| formula | space group | functional | static relative permittivity |
|---|---|---|---|
| CsKH2Cl4 | I422 | DFT-PBEsol | 11.3 |
| LiNbRuGe | F4̄3m, #216 | DFT-PBEsol | 42.8 |